Computed values

## Bi2 O1 Se2 (space group No. 36)
r²SCAN+rVV10 results
EFG V_zz (O): -7.42 ×10²¹ V/m²
oxygen electric field gradient (EFG) asymmetry parameter: 0.28
abs(C_Q) for O: 4.59 MHz
highest NQR transition frequency for O: 1.36 MHz

## Cl3 In1 K1 Li1 (space group No. 11)
r²SCAN+rVV10 results
EFG V_zz (K): 0.74 ×10²¹ V/m²
potassium electric field gradient (EFG) asymmetry parameter: 0.87
abs(C_Q) for K: 1.08 MHz
highest NQR transition frequency for K: 0.602 MHz
EFG V_zz (Li): 0.064 ×10²¹ V/m²
lithium electric field gradient (EFG) asymmetry parameter: 0.47

## Ca2 Pd2 Sn1 (space group No. 43)
DFT-r2SCAN results
Drude plasma frequency: 1.64 eV
v_F,rms: 3.46 ×10⁵ m/s
ρλ: 71.6 ×10⁻¹⁶ Ω m²
ω_p,min: 0.91 eV
maximum plasma frequency: 2.19 eV
ρλ product along the best axis: 46.6 ×10⁻¹⁶ Ω m²

## Ag3 Al1 Sc4 (space group No. 123)
DFT-r2SCAN results
real dielectric function ε_1(633 nm): -3.6
ε″(633 nm): 12

## Mn1 Ru2 Sc3 (space group No. 123)
DFT-r2SCAN results
K_0: 110 GPa

## B (space group P42/nnm)
DFT-r2SCAN results
occupation n_2p per B atom: 2.3
centre of gravity of the occupied B 2p states with respect to the Fermi energy: -4.11 eV

## Br8 In5 Mn1 (space group No. 160)
r²SCAN+U+rVV10 results
electron effective mass m_n* (density of states): 0.41 m_e
conduction band effective density of states N_c at room temperature: 6.5e+18 cm^-3
gap to the next-higher conduction band in the same spin channel: 2.06 eV
energy separation to the opposite-spin conduction band minimum: 1.91 eV
hole effective mass: 5.8 m_e
m_h* (DOS): 6.6 m_e

## Bi1 Ca2 Sb1 (space group No. 160)
r²SCAN+rVV10 results
d_NN(Bi–Sb): 3.05 Å
d_NN(Ca–Sb): 3.15 Å